Simulation summary

Crystal; System; Method; Remark; Result
one Pb atom on free-standing monolayer h-BN with a single N vacancy; where it lands from below; r2SCAN+rVV10; this method missed its lab check; height above the sheet's mid-plane -2.14 Å
Hf(OEt)4 adsorbed on β-Si3N4(0001) with 6.0 NH2 and 6.0 NH per nm²; coverage 0.67 per nm², intact; r2SCAN+rVV10; "not checked against measurements; counts from the monomer, though the vapour can be largely dimers"; adsorption energy (negative if bound) -1.42 eV
amorphous phase of In-Ga-Zn-O with 2:1:1 cation stoichiometry; "O atom (bonded to 2 In, 1 Ga and 1 Zn; 3.42 Å from the defect) at an O vacancy holding one H (charge -1; as H on metal; the missing O was bonded to 2 In and 2 Zn; nearest metals Zn at 1.5 Å, In at 2.1 Å, In at 2.2 Å, Zn at 2.4 Å and In at 3.4 Å)"; HSE06 on r2SCAN geometries; "such values missed their lab check; a learned potential made the glass; it may ionize in a larger cell; metals trap two of the electrons, and in HSE06 such forms are almost never as stable as charge +1"; quadrupole coupling C_Q of ¹⁷O -3.86 MHz
In-Zn-O in the amorphous phase (In:Zn at. ratio 1:1); "interstitial H (charge 0; as H on metal; nearest metals Zn at 1.7 Å, Zn at 1.9 Å, Zn at 2.5 Å, Zn at 3.1 Å and Zn at 3.1 Å)"; LAK on r2SCAN geometries; "not checked against measurements; a learned potential made the glass; the structure isn't a minimum in HSE06; this form is never the stable one in HSE06"; "standard deviation of the whole ESR pattern from In, Ga and H hyperfine splittings 15.3 mT; standard deviation of the whole ESR pattern from In, Ga and H hyperfine splittings (without the nucleus that adds most) 5.8 mT; participation ratio of the spin (as a share of a cell of about 160 atoms) 0.048"
[Ni(C2H3N3)(H2O)5]2+ (solvent: water); "octahedral, triplet, ligand bound by 1 ring N, protonated at ring N; ligand, in any protonation state: 1,2,3-triazole"; ωB97M-V/SMD//B3LYP-D4 with no outer waters; a structure keeps a stray imaginary mode; "HOMO energy -10.389 eV; LUMO energy (may be a diffuse state) 0.445 eV; continuum solvation energy -821.9 kJ/mol; dipole moment (about the center of mass) 3.75 D"
B-substituted wurtzite Al0.75Sc0.25N (8.33% cation-site substitution); (0001) film, -3% biaxial strain, one Al32Sc12B4N48 SQS; PBEsol; not checked against measurements; longitudinal sound speed along c at open circuit 9.59 km/s
the reaction CO2* → CO* + O* on Al-terminated RuAl(100); -; RPBE//rev-vdW-DF2; not checked against measurements; reaction energy (each species adsorbed separately) 0.18 eV
gaseous GaHBr⁻; singlet, anion of: bromohydridogallium; ωB97X-D3(BJ); -; "harmonic wavenumber (mode 1 of 3 in ascending order) 181 cm-1; harmonic wavenumber (mode 2 of 3 in ascending order) 575 cm-1; harmonic wavenumber (mode 3 of 3 in ascending order) 1399 cm-1"
the reaction CoH* + H* → Co* + H2* on Al/Co-terminated CoAl(110); -; RPBE//rev-vdW-DF2; "this method puts whole depositions too far uphill; may include the slab's own magnetism; the program warned about an electronic state"; reaction energy (each species adsorbed separately) 0.75 eV
Si(CH3)3(OC(CH3)(CHC(CH3)(O))) adsorbed on the Ru(0001) surface; -; rev-vdW-DF2; -; "zero-point energy change on adsorption -0.04 eV; net Bader charge on the adsorbate -0.68 e; work function change on adsorption (one adsorbate per 1.59 nm²) -1.06 eV; highest harmonic wavenumber of the adsorbate 3033 cm-1"
gas-phase dissociation MoCl3(OtBu)⁻ → MoCl3⁻ + OtBu; -; ωB97M-V//ωB97X-D3(BJ); not checked against measurements; dissociation energy at 0 K 3.27 eV
gas-phase reaction HfCl(OiPr)3 → Hf(OiPr)3 + Cl; -; r2SCAN-D4//PBE0-D3(BJ); not checked against measurements; bond dissociation enthalpy at 298 K 521.1 kJ/mol